{"formula": "monoclinic Ga2O3", "case": "carbon in an interstitial position, overall spin moment 1 μB when the defect charge is +3, 0 μB when it is +2, metastable arrangement when it is +3", "xc": "DFT-r2SCAN", "remark": "one charge is never the lowest (negative U); one vibration describes it poorly; from an extrapolated curve; such values missed their lab check", "Huang–Rhys factor in charge state +3, starting from the geometry of charge state +2": 41}
{"formula": "an adlayer of Al(CH3) on Ru(10-11)", "case": "0.93 nm² cell", "xc": "optB88-vdW//rev-vdW-DF2", "remark": "not checked against measurements; at best metastable in rev-vdW-DF2; a forced packing, past saturation", "adlayer formation energy per adsorbate at 11.9/nm², with bulk Al, gaseous CH4 and gaseous H2 as reference states [eV]": -0.65, "adlayer formation energy per adsorbate at 13.0/nm², with bulk Al, gaseous CH4 and gaseous H2 as reference states [eV]": -0.40}